SevenNet-l3i5+D3(BJ) (machine-learned potential) run on K2Au2GeSe4 (No. 70) finished: bulk modulus K = 22 GPa
PBE run on CsGeI3 (Pm-3m), on the lattice of CsSnI3 finished: bulk modulus K = 8 GPa
PET-OMat-S (machine-learned potential) run on La3MnAl2O9 (P4/mmm) finished: bulk modulus K = 171 GPa
PBEsol run on rock-salt scandium antimonide finished: bulk modulus K = 72 GPa; vs expt.: bulk modulus 58 GPa